Calculated properties

Q³ α-cristobalite SiO₂(101) surface (4.9 SiOH nm⁻²), band of the antisymmetric Zr-N stretch of N bonded to two C and Zr (mixed with the rock of CH3 bonded to N; one mode per cell) at the reacting site after the step Hf-O-H* + Zr(NMe2)4 → Hf-O-Zr(NMe2)3* + HNMe2 (earlier: HfCl4 binds at O-H and loses Cl as HCl, then H2O replaces the grafted group's Cl with OH, releasing HCl (three times)), 1.6 nm² per periodic cell by r2SCAN+rVV10 (remark: such values missed their lab check in r2SCAN+rVV10; the product may have lower forms) -> harmonic wavenumber 547 cm-1, harmonic wavenumber with D in place of H 491 cm-1